1. GaAsS4 (No. 82): LDA (remark: doubtful: it relaxed to a cell whose proportions differ from the given one's by over 8%) Debye temperature from elastic wave velocities 269.0 K